First-principles data

## V7S15 [P-1]
r²SCAN+rVV10 results
mass per unit volume: 3.41 g/cm3
energy relative to competing phases: 41 meV atom⁻¹
cohesive energy: 4.64 eV/atom
density of states at the Fermi level: 0.19 per eV per atom

## GdBi5MnGe5Te15 [Cm]
r²SCAN+rVV10 results
enthalpy of formation: -0.3 eV/atom

## LiRa2BiSe [P6_3/mmc]
r²SCAN+rVV10 results
total magnetic moment per atom: 0.0 μB/atom

## cubic scandium mononitride, neutral N vacancy defect
DFT (r2SCAN) results
ΔM_tot per vacancy: 0.00 μB

## Cs2SnSe3 [C2/m]
DFT (r2SCAN) results
total magnetic moment per atom: 0.0 μB/atom

## TaPt2 [Pnma], (103) face
DFT (r2SCAN) results
workfunction: 4.9 eV

## Ta4AgSe2 [I4/mmm]
DFT (r2SCAN) results
shear modulus: 46 GPa
modulus of elasticity: 122 GPa

## Sr2Ho3Ir4Ge10 [P4/mbm]
DFT (r2SCAN) results
remark: 4f levels left out
calculated energy gap: 0.0 eV

## Ga9As8N [P1]
hybrid DFT (HSE06) results
calculated electronic band gap E_g with SOC included: 0.67 eV

## lithium strontium aluminum fluoride (LiSAF)
DFT (r2SCAN) results
bulk modulus: 66 GPa

## GaB2N3 [Cmc21]
hybrid DFT (HSE06) results
calculated energy gap: 6.6 eV

## LaY2AuO6 [P-1], neutral O vacancy defect, O-rich
DFT (r2SCAN) results
defect formation enthalpy ΔH_f: 2.4 eV

## InAl2As3 [Pmn21]
hybrid DFT (HSE06) results
calculated direct band gap: 1.14 eV

## Lu4Ta12O35S [P1]
r²SCANh results
enthalpy of formation: -3.2 eV/atom

## strontium germanate [Pm-3m], (110) face
DFT (r2SCAN) results
surface energy: 1.3 J/m2

## CrVO4 [Cmmm]
DFT (r2SCAN) results
shear modulus: 116 GPa
modulus of elasticity: 302 GPa